DFT results

| Compound | Space group | Theory | Result |
|---|---|---|---|
| ordered Ga₀.₂₅Al₀.₇₅As | No. 121 | PBEsol | stiffness matrix element C33 108.0 GPa; stiffness matrix element C44 51.96 GPa; VRH Poisson's ratio 0.263; Vickers hardness HV from an empirical formula 6.068 GPa; longitudinal wave speed cL in a polycrystal 5.534 km/s; speed of sound (shear waves, polycrystal) 3.137 km/s |
| AuSeCl | No. 2 | LDA | Hill-averaged shear modulus GH 11.86 GPa; Hill Young's modulus EH 31.45 GPa; VRH Poisson's ratio 0.326 |
| CsAgSe | No. 194 | N12-SX | theoretical direct gap Eg,dir 1.131 eV |
| Mg₄GaNbO₈ | No. 216 | r²SCAN | hole effective mass mh* harmonically averaged over directions 1.045 m₀ |